Ni on Zr's site in monoclinic ZrO2 (space group P21/c) (charge -2, spin 1, about C1 symmetry, nucleus: Zr with 7 O at 1.97 to 2.33 Å, 3.8 Å from the atom with the most spin) was studied in DD-PBE0 on HSE06 geometries (remark: not checked against measurements), where its quadrupole interaction constant eQV_zz/h for zirconium-91 equals -22.2 MHz.
Within PBEsol on HSE06 geometries, Ta on Hf's site next to a vacancy of O in HfZrO4 (space group Pc) (polar orthorhombic phase, Hf and Zr in alternate (001) planes, charge -2, spin 1/2, on the O site with 1 Hf and 2 Zr at a mean 2.11 Å, about C1 symmetry, nucleus: Zr with 6 O at 2.16 to 2.46 Å and 1 Ta at 2.83 Å, 2.83 Å from the atom with the most spin) (remark: not checked against measurements) is found to have a quadrupole interaction constant eQV_zz/h for zirconium-91 of -45.4 MHz.
Within DD-PBE0 on HSE06 geometries, a defect pair of a P-for-Si substitution and a F-for-O substitution in tetragonal zirconium(IV) silicate (space group No. 141) (charge +1, spin 1/2, about Cs symmetry, nucleus: Zr with 7 O at 2.11 to 2.27 Å and 1 F at 2.23 Å, 3.53 Å from the atom with the most spin) (remark: this charge is never the stable one) is found to have a quadrupole interaction constant eQV_zz/h for zirconium-91 of -25.4 MHz and a N↑ − N↓ in the atom's Voronoi cell of 0.013 electrons.